First-principles data

DFT (LDA) run on Al2PbZrO6 in R3 (remark: doubtful: it includes the strain energy of another functional's geometry) finished: formation enthalpy = -2.97 eV per atom
rVV10 run on MnNb2S4Se2 in P3m1, No. 156, ferromagnetic finished: formation enthalpy = -0.87 eV per atom
DFT-PBEsol run on C4O6 in P2_1/c, No. 14 (remark: doubtful: it includes the strain energy of another functional's geometry) finished: formation enthalpy = -0.74 eV per atom
DFT-PBEsol run on FeIrLaSn2 in I-4m2, No. 119 (remark: not the ground state) finished: formation enthalpy = -0.33 eV per atom
DFT (r2SCAN) run on ordered ZrSb0.5P0.5 in P6_3/mmc, No. 194 finished: formation enthalpy = -1.29 eV per atom
r2SCAN+rVV10 run on Al2C2Mo5N in R-3m, No. 166 (remark: doubtful: it includes the strain energy of another functional's geometry) finished: formation enthalpy = -0.14 eV per atom
mBEEF run on CuInSSe in P1, No. 1, P1-ordered, unlike-pair fraction 58% (remark: doubtful: it includes the strain energy of another functional's geometry) finished: formation enthalpy = -0.48 eV per atom
TPSS run on BiPTe in Pnma (remark: doubtful: it includes the strain energy of another functional's geometry) finished: formation enthalpy = 0.05 eV per atom
MACE-MPA-0 (machine-learned potential) run on Pb3SnSeTe3 in R3m finished: formation enthalpy = -0.43 eV per atom
DFT-PBEsol run on BiCu3 in R-3m, No. 166 finished: formation enthalpy = 0.12 eV per atom
hybrid DFT (HSE06) run on Co3Fe2Mn2 in Cm, No. 8 (remark: doubtful: it includes the strain energy of another functional's geometry) finished: formation enthalpy = 0.24 eV per atom
rVV10 run on C10H2F4O2S in P-1 finished: formation enthalpy = -0.50 eV per atom
N12 run on Cd2PbS3 in P3m1, No. 156 finished: formation enthalpy = -0.44 eV per atom
MACE-MPA-0 (machine-learned potential) run on ordered ZrSe1.6Te0.4 in P3m1, No. 156 (remark: doubtful: it includes the strain energy of another functional's geometry) finished: formation enthalpy = -1.25 eV per atom
DFT (LDA) run on F6O2SiZn3 in P-3m1, No. 164 (remark: doubtful: it includes the strain energy of another functional's geometry) finished: formation enthalpy = -2.68 eV per atom
hybrid DFT (HSE06) run on Ni4Si3V in Cmm2, No. 35 finished: formation enthalpy = -0.33 eV per atom